DFT results

As_Ti defect at a depth of 1.0 Å in Si-terminated C49-TiSi₂(021), axes a < c < b, As relaxes off the site by RPBE on rescaled rev-vdW-DF2 geometries (remark: the same calculation in rev-vdW-DF2 missed its lab check on pure metals; the real surface would probably be partly covered by its own adatoms) → As-on-Ti defect formation energy E_f (chemical potentials: gas-phase AsH₃ − 3/2 H₂ for As, elemental solid for Ti) 2.02 eV